At the r²SCAN level, an O atom (bonded to 1 In and 2 Ga; 2.95 Å from the defect) at an O vacancy holding one H (charge -1; as H on metal; the missing O was bonded to 2 In and 1 Ga; nearest metals Ga at 1.7 Å, In at 2.6 Å, Ga at 3.2 Å, Zn at 3.3 Å and In at 3.5 Å) in InGaZnO₄ in a low-density amorphous state at 4.75 g/cm³ (remark: such values missed their lab check; a learned potential made the glass; it may ionize in a larger cell; metals trap two of the electrons, and in HSE06 such forms are almost never as stable as charge +1) shows a ¹⁷O quadrupolar coupling constant C_Q of 5.50 MHz and a η_Q of 0.36. According to r²SCAN, the (110)/(114)[1-10] asymmetric tilt CSL boundary (Σ = 3) in B1-phase MgO (remark: not checked against measurements) has a work of separation of 2.14 J m-2. At the r2SCAN+rVV10//rev-vdW-DF2 level, H₂O₂ on Cu(111) (remark: the same calculation in rev-vdW-DF2 missed its lab check) shows an E_ad (negative = bound) of -0.54 eV and a formation energy relative to H₂O(g) and H₂(g) of 3.09 eV. According to rev-vdW-DF2//r2SCAN+rVV10, initially bare diamond(100), with symmetric dimers (2×1), after adsorbing 11.9 F per nm² (1.01 nm² cell) (remark: r2SCAN+rVV10 missed its lab check on level shifts; r2SCAN+rVV10's magnetism here may be an artefact) has a vacuum level offset between the modified and unmodified surfaces (modified minus unmodified), referenced to the bulk-like region of the slab of 1.16 eV.